Simulation summary

Y3MgAl in Cmcm
functional: DFT-r2SCAN
4d-projected local density of states at the Fermi level per eV per yttrium atom: 0.79
3p-projected local density of states at the Fermi level per eV per aluminum atom: 0.18

Ra₄Cu₂Sc₂O₉ in Fmmm, No. 69
functional: DFT-HSE06
calculated band gap E_g: 2.31 eV